[r²SCAN+rVV10] polar orthorhombic (Pca21) HfO₂ with 25% Zr on the cation sites, the dopants filling adjacent cation planes in turn, normal to the b axis, zero stress, Hf₂₄Zr₈O₆₄ supercell, homogeneous polarization switching via the tetragonal phase (remark: this method missed its lab check; real films switch at far lower fields): intrinsic coercive field from max. dE/dP along the path, forward switching = 17.4 MV/cm, backward intrinsic coercive field (maximum-slope estimate from the switching path) = 17.4 MV/cm
[LDA] AlN (wurtzite), (0001) film, +1% biaxial strain, homogeneous polarization switching via the h-BN-like structure (remark: the same calculation in r2SCAN+rVV10 missed its lab check; real films switch at far lower fields): intrinsic coercive field from max. dE/dP along the path, forward switching = 32.7 MV/cm, backward intrinsic coercive field (maximum-slope estimate from the switching path) = 32.5 MV/cm
[r²SCAN] polar orthorhombic Hf₀.₅Zr₀.₅O₂ (space group 29) with a cation-site Ce fraction of 6.25%, (111) epitaxial film, biaxial strain of 0%, alloy modelled by one Hf₁₅Zr₁₅Ce₂O₆₄ SQS, spatially uniform switching where the spacer layers turn polar and the polar layers turn into spacers (remark: the same calculation in r2SCAN+rVV10 missed its lab check; real films switch at far lower fields): intrinsic coercive field from max. dE/dP along the path, forward switching = 12.2 MV/cm, backward intrinsic coercive field (maximum-slope estimate from the switching path) = 11.4 MV/cm
[r²SCAN+rVV10] polar Pca2₁ HfO₂ containing Sr on 3.12% of cation sites together with compensating O-site vacancies on 1.56% of O sites, biaxially strained (-2%) (111) film, single Hf₃₁SrO₆₃ SQS, coherent polarization reversal, O-crossing path through Pbcm (cation planes traversed) (remark: this method missed its lab check; real films switch at far lower fields): intrinsic coercive field from max. dE/dP along the path, forward switching = 18.3 MV/cm, backward intrinsic coercive field (maximum-slope estimate from the switching path) = 20.9 MV/cm
[r²SCAN+rVV10] Pca2₁ HfO₂, (011) film at +1% in-plane biaxial strain, single-domain switching, cross-plane oxygen motion through Pbcm (remark: this method missed its lab check; real films switch at far lower fields): intrinsic coercive field from max. dE/dP along the path, forward switching = 17.3 MV/cm, backward intrinsic coercive field (maximum-slope estimate from the switching path) = 17.3 MV/cm
[r²SCAN+rVV10] Pca2₁ ZrO₂ with La on 6.25% and Nb on 6.25% of the cation sites, no applied stress, Zr₂₈La₂Nb₂O₆₄ quasirandom supercell (one configuration), homogeneous reversal via polar-spacer layer interchange (remark: this method missed its lab check; real films switch at far lower fields): intrinsic coercive field from max. dE/dP along the path, forward switching = 6.7 MV/cm, backward intrinsic coercive field (maximum-slope estimate from the switching path) = 8.1 MV/cm
[r²SCAN] polar orthorhombic Hf₀.₅Zr₀.₅O₂ (space group 29) with a cation-site Ge fraction of 6.25%, ε = +1% (biaxial), (111) film, Hf₁₅Zr₁₅Ge₂O₆₄ SQS supercell, uniform P reversal along the tetragonal-mediated path (remark: the same calculation in r2SCAN+rVV10 missed its lab check; the tetragonal structure is distorted; real films switch at far lower fields): intrinsic coercive field from max. dE/dP along the path, forward switching = 8.8 MV/cm, backward intrinsic coercive field (maximum-slope estimate from the switching path) = 8.0 MV/cm
[r²SCAN+rVV10] polar orthorhombic HfO₂ (space group Pca2_1) with compensating V_O on 3.12% of O sites and Sr on 6.25% of cation sites, the dopants filling adjacent cation planes normal to the b axis in turn, zero stress, Hf₃₀Sr₂O₆₂ supercell, homogeneous polarization switching via the tetragonal phase (remark: this method missed its lab check; the tetragonal structure is no minimum here, so the path may pass by others; real films switch at far lower fields): intrinsic coercive field from max. dE/dP along the path, forward switching = 18.4 MV/cm, backward intrinsic coercive field (maximum-slope estimate from the switching path) = 10.9 MV/cm